Calculated properties

Within HISS, cubic ordered Ba0.25Sr0.75O [No. 221] (ε_biax = +2% in the (001) plane, all other strains zero) is found to have a wavenumber of the lowest-lying optical phonon at the Brillouin zone centre (negative if imaginary) of 87.53 cm^-1. Zr4CN [Cmmm] (+2% biaxial strain in the (010) plane, other dimensions held) was studied in HSE, where its wavenumber of the lowest-lying optical phonon at the Brillouin zone centre (negative if imaginary) equals 78.96 cm^-1. Within HSE, tetragonal BaIn2Ga2 [No. 139] is found to have a wavenumber of the lowest-lying optical phonon at the Brillouin zone centre (negative if imaginary) of 28.72 cm^-1. Within MACE-MPA-0 (machine-learned potential), rhombohedral Ga2B2As3Sb [No. 160] (at the lattice parameters of Ga2B2P3Sb) is found to have a wavenumber of the lowest-lying optical phonon at the Brillouin zone centre (negative if imaginary) of 40.81 cm^-1. Within r²SCAN, AuCuGa2Te4 [I-42m] is found to have a wavenumber of the lowest-lying optical phonon at the Brillouin zone centre (negative if imaginary) of 35.52 cm^-1. RbNa2Sc3Se6 [Cm] was studied in r²SCAN, where its wavenumber of the lowest-lying optical phonon at the Brillouin zone centre (negative if imaginary) equals 79.61 cm^-1. Within GGA-PBEsol, Zr3Si5 [P-62m] is found to have a wavenumber of the lowest-lying optical phonon at the Brillouin zone centre (negative if imaginary) of 109.5 cm^-1, a 300 K lattice-scattering resistivity in the basal plane of 48.84 micro-ohm cm, a phonon contribution to the c-axis resistivity at 300 K of 52.31 micro-ohm cm, an electron-phonon coupling strength λ of 1.020 and a conduction-electron mean free path at 300 K of 2.630 nm. Cd2GeO4 [C2/m] was studied in HSE, where its wavenumber of the lowest-lying optical phonon at the Brillouin zone centre (negative if imaginary) equals 75.76 cm^-1. tetragonal Cu2ZnBr4 [No. 111] was studied in HSE, where its wavenumber of the lowest-lying optical phonon at the Brillouin zone centre (negative if imaginary) equals 46.84 cm^-1. Within GGA-PBEsol, tetragonal ordered In2As0.5P0.5Bi [No. 82] (ε_biax = +1.5% in the (001) plane) is found to have a wavenumber of the lowest-lying optical phonon at the Brillouin zone centre (negative if imaginary) of 31.52 cm^-1. Within PET-OMat-S (machine-learned potential), BaSrHgAs2 [Cmc21] (on the lattice of BaSrHgP2) is found to have a wavenumber of the lowest-lying optical phonon at the Brillouin zone centre (negative if imaginary) of 49.90 cm^-1. tetragonal SrHg2Al2 [No. 139] was studied in r²SCAN, where its wavenumber of the lowest-lying optical phonon at the Brillouin zone centre (negative if imaginary) equals 51.17 cm^-1.